First-principles data

compound  symmetry  system  method  remark  result
a-InGaZnO4 (6.9 OH/nm²)  -  band of the antisymmetric deformation of CH3 bonded to Al (2 modes per cell) at the reacting site before the step O-AlMe(OiPr)* + H2O → O-Al(OH)(OiPr)* + CH4 (earlier: AlMe2(OiPr) monomer binds at O-H and loses Me as CH4), cell area 1.2 nm²  rev-vdW-DF2  such values missed their lab check in r2SCAN+rVV10; one small patch, and a learned potential made the glass  intensity-weighted average harmonic wavenumber 1401 cm-1
4H-CSi  -  F_i-Mg_Si associate, 4H polytype, charge 0, Cs symmetry, local vibrational mode: the highest of 6, mostly of atoms other than the defect's F and Mg  r²SCAN  may lie within the host's longitudinal optical band  vibrational frequency in the harmonic approximation 976 cm-1
hydroxylated α-cristobalite SiO2(101) (single silanols, 4.9 OH/nm²)  -  band of the O-H stretch of OH bonded to Hf (the highest in wavenumber of 3 such; one mode per cell) at the reacting site after the step O-Hf(C5H5)(OH)2* + H2O → O-Hf(OH)3* + CpH (earlier: HfCp(NMe2)3 binds at O-H and loses NMe2 as HNMe2, then H2O replaces the grafted group's NMe2 with OH, releasing HNMe2 (twice)), cell area 1.6 nm²  rev-vdW-DF2  such values missed their lab check in r2SCAN+rVV10; the product may have lower forms  vibrational frequency in the harmonic approximation 3815 cm-1
2H-S2W  -  V_W-C_S associate, 2H polytype, at the measured lattice, charge -2, C1 symmetry, local vibrational mode: the highest of 4  PBEsol  -  vibrational frequency in the harmonic approximation 765 cm-1
GaN  -  Mg_Ga-Li_Ga associate, charge -1, C1 but nearly Cs symmetry, local vibrational mode: the 3rd highest of 5, mostly of atoms other than the defect's Li, in a phonon gap  RPBE at r2SCAN's lattice  its lab check passed, but had no case like this  vibrational frequency in the harmonic approximation 443 cm-1
otherwise H-saturated Si(110) surface  -  band of the Si-Cl stretch of Cl bonded to Si (mixed with the motion of the slab's own bonds; 3 modes per cell) at the reacting site after the step SiH2Cl2(g) → SiH2Cl* + Cl* (at two bonded surface atoms (bare Si and bare Si)), cell area 1.3 nm²  rev-vdW-DF2  the product may have lower forms  intensity-weighted average harmonic wavenumber 512 cm-1
(10-10) surface of β-Si3N4 bearing 4.5 NH2 and 4.5 NH per square nanometer  -  band of the antisymmetric N-C stretch of CH3 bonded to N (3 modes per cell) at the reacting site after the step N-H* + Hf(NMe2)4 → N-Hf(NMe2)3* + HNMe2, cell area 1.3 nm²  rev-vdW-DF2  such values missed their lab check in r2SCAN+rVV10; the product may have lower forms  intensity-weighted average harmonic wavenumber 1149 cm-1
hydroxylated bixbyite Y2O3(111), with 3.1 bridging OH per nm²  -  band of the O-H stretch of OH bonded to three Y (one mode per cell) at the reacting site before the step O-H* + SiMe3(NMe2) → O-SiMe3* + HNMe2, 1.9 nm² cell  rev-vdW-DF2  such values missed their lab check in r2SCAN+rVV10  vibrational frequency in the harmonic approximation 3685 cm-1
wurtzite AlN  P63mc  B on Al's site next to Ca on Al's site, charge 0, Cs symmetry, local vibrational mode: the highest of 2, mainly a stretch of N-B  HSE06 at r2SCAN's lattice  -  vibrational frequency in the harmonic approximation 1173 cm-1
O-covered Mo(110) (2×1, 0.5 ML, threefold hollows)  -  band of the up-and-down vibration of H bonded to three Mo (mixed with the in-plane vibration of H bonded to three Mo; 2 modes per cell) at the reacting site after the step H2 → H* + H* (H2 dissociates at a bond to H), cell area 1.1 nm²  rev-vdW-DF2  such values missed their lab check in r2SCAN+rVV10; the product may have lower forms  intensity-weighted average harmonic wavenumber 1309 cm-1
BN  F-43m  interstitial B, charge +1, D2d symmetry, local vibrational mode: the 2nd highest of 2, degenerate  r²SCAN  -  vibrational frequency in the harmonic approximation 1407 cm-1; harmonic vibrational frequency with the defect's ¹¹B replaced by ¹⁰B 1442 cm-1
hydroxylated monoclinic HfO2(-111) slab carrying 2.3 bridging and 2.3 terminal OH groups per square nanometer  -  band of the bend of OH bonded to two Hf (the 3rd highest in wavenumber of 3 such; one mode per cell) at the reacting site before the step O-H* + HfCp2Cl2 → O-Hf(C5H5)2Cl* + HCl, cell area 1.3 nm²  rev-vdW-DF2  such values missed their lab check in r2SCAN+rVV10; other bonds also changed, which the equation doesn't show; less sure, as it couples to atoms that were held  vibrational frequency in the harmonic approximation 530 cm-1
diamond-cubic Ge  Fd-3m  C on Ge's site next to interstitial F, at the measured lattice, charge +1, Cs symmetry, local vibrational mode: the 2nd highest of 4  PBEsol  -  vibrational wavenumber in the harmonic approximation using a cell with 64 sites and a single k point 534 cm-1
hexagonal La2O3  P-3m1  Hf_La-Al_La associate, charge -1, C1 symmetry, further mode above the host's phonon bands: the only one, largest on an O with 1 Hf, 3 La and 2 O as neighbours  r²SCAN  -  vibrational frequency in the harmonic approximation 623 cm-1
Ir(111) with no preadsorbed species  -  band of the antisymmetric Mo-F stretch of F bonded to Mo (the higher in wavenumber of 2 such; one mode per cell) at the reacting site after the step MoF6 → MoF5* + F*, cell area 1.0 nm²  r2SCAN+rVV10  such values missed their lab check in r2SCAN+rVV10; the product may have lower forms  vibrational frequency in the harmonic approximation 711 cm-1
CdTe  -  H_i-V_Te associate, charge -1, C2v symmetry, local vibrational mode: the highest of 3, an asymmetric Cd-H-Cd stretch  PBEsol at r2SCAN's lattice  the cell may be too small; rough, as the stretch pulls hard on its neighbours  vibrational wavenumber in the harmonic approximation using a cell with 64 sites and a single k point 1158 cm-1